Computed values

compound, space group, case, theory, volume [Å³/atom]
C10H6Cl2AuI4N2, P-1, -3% biaxial strain in the (001) plane, HSE06+D3(BJ), 17
Fe2CrTiTa4, P4/mmm, -, MACE-MPA-0 (machine-learned potential), 15
RhIrV3, I4mm, -, PET-OMat-S (machine-learned potential), 14
Y10CdAg, Pmmm, -, DFT (PBEsol), 29
Ir2Cr2C, R-3m, -, MACE-MPA-0 (machine-learned potential), 12
Hg3MgS4, R3m, +1.6% biaxial strain in the (0001) plane, DFT (PBEsol), 25
HfTiO4, P-421m, -0.5% biaxial strain in the (001) plane, DFT (PBEsol), 11
Y2Zr2Se7, C2/m, -, DFT (PBEsol), 31
Mg2GeSiP4, I-4, -, PET-OMat-S (machine-learned potential), 22
cubic CaVO3, Pm-3m, -, r²SCAN+rVV10, 11
Ga2Zn3Ni3, Pmmm, -, r2SCAN meta-GGA, 12
Ag2GeTe3, Cmc21, -3% biaxial strain in the (100) plane, r2SCAN meta-GGA, 30